Calculated properties

With AM05, we obtain for ordered Hf0.25Zr0.5Ti0.25O2 (Pmm2, no. 25) (remark: doubtful: it includes the strain energy of another functional's geometry) a formation energy of -3.25 eV per atom.

With GGA-PBEsol, we obtain for wurtzite ZnSe (P63mc) (+2% biaxial strain in the (0001) plane) (remark: doubtful) a mean electronic relative permittivity of 7.355 and a long-wavelength refractive index (mean over directions) of 2.712. Experiment gives unstrained ZnSe (F-43m) a refractive index of 2.4 (infrared). Experiment gives unstrained ZnSe (phase not stated) an electronic permittivity of 5.9 (optical dielectric constant).